Simulation summary

| compound | functional | remark | shortest bond from adsorbate Si to surface Sc [Å] | shortest bond from adsorbate Br to surface Sc [Å] | Cl-Si bond length within the adsorbate [Å] | longest Si-Br bond length within the adsorbate [Å] |
|---|---|---|---|---|---|---|
| SiBr2Cl on a ScSi(010) surface terminated by both Sc and Si atoms (indexed with c < a < b) | rev-vdW-DF2 | the program warned about an electronic state; some starts fell apart, so it may be short-lived | 2.70 | 2.73 | 2.13 | 2.65 |